First-principles data

With DFT (LDA), we obtain for Ge4NF4Cl in Cm (remark: doubtful: it relaxed to a cell whose proportions differ from the given one's by over 8%) an electron effective mass of 0.44 electron masses. Calculations on AlNbO4 in Cmmm with rSCAN yield an electron effective mass of 0.90 electron masses. Calculations on ordered InGa$_{0.5}$Al$_{1.5}$PN$_{2}$ in P1, No. 1 (+2.4% (001) biaxial strain) with rev-vdW-DF2 yield an electron effective mass of 0.13 electron masses. With GLLB-SC, we obtain for ordered In$_{0.5}$Ga$_{0.5}$S$_{0.5}$Se$_{0.5}$ in P3m1, No. 156 (+3% (0001) biaxial strain) an electron effective mass of 0.12 electron masses. With DFT (PBEsol), we obtain for BaAl2HfO6 in I-42m an electron effective mass of 1.69 electron masses. Calculations on SiO2 in P6222 with DFT (PBE) yield an electron effective mass of 0.52 electron masses. When SiO2 (amorphous) is measured, the electron mass is 0.5 m_e (film, tunnelling effective mass, thermally grown thin oxide, Fowler-Nordheim tunnelling). With DFT (PBE), we obtain for ordered YSc$_{0.5}$In$_{0.5}$N$_{2}$ in R3m, No. 160 (-1.2% (0001) biaxial strain) an electron effective mass of 0.37 electron masses. Calculations on ordered WSe$_{0.75}$Te$_{1.25}$ in P3m1, No. 156 ((0001) in-plane biaxial strain of +1.6%, no out-of-plane cell relaxation) with DFT (PBE) yield an electron effective mass of 0.52 electron masses.